Calculations on WZrS4 (space group P-3m1) with r²SCAN+D3(BJ) yield a ρ_calc of 5.567 g cm⁻³, a mean nearest-neighbour distance of 2.487 angstrom, a unit-cell parameter a of 3.353 angstrom, a cell length c of 24.71 angstrom and a mean distance between the zirconium site and the 6 closest atoms of 2.525 angstrom.